Calculated properties

[DFT-HSE06] Ge7 O16 Si1 [P1] (remark: doubtful: it includes the strain energy of another functional's geometry): E_mix (ref. SiO2 and GeO2, both C2/c) = 2.781 meV atom⁻¹